Simulation summary

Compound	Symmetry	System	Functional	Remark	Result
MoWS3Se	No. 164	substitutional I impurity at the Se site, 1 in every 6 substituted	HSE06+D3(BJ)	doubtful: it includes the strain energy of another functional's geometry	substitution energy 1.83 eV
ZrMoO4	I41/amd	(110) surface, 3.5 Å film	PBEsol+SOC	-	total magnetic moment per atom 0.25 μB per atom
In7Au2Sr3	No. 12	substitutional Ga impurity at the In site (7-fold site), 1 in every 21 substituted	GGA-PBEsol	-	substitution energy -0.01 eV
Mo3Ti4 (110) surface	No. 12	thickness t = 8.0 Å	r2SCAN meta-GGA	-	work function 3.45 eV
Mo3TaSe7Cl	No. 8	long dopant–dopant distance	optB88-vdW	doubtful: it includes the strain energy of another functional's geometry	binding energy Eb of the defect pair (negative for attraction) -1.025 eV
Sn3GeSi2 (010) surface	No. 8	8.5 Å thick hydrogen-passivated film	r2SCAN meta-GGA	-	slab thickness between the outermost non-H nuclei 6.574 Å; shortest distance between non-H atoms 2.385 Å
NbTaLu2O8	No. 3	neutral O vacancy defect (site 4 of 4), pure-element reservoirs, 24-atom supercell	GGA-PBEsol	-	ΔEf 6.32 eV
Rh2Ir	No. 141	-	HSE06 hybrid DFT	-	density of states within about 0.4 eV of the Fermi energy 0.899 states/eV per atom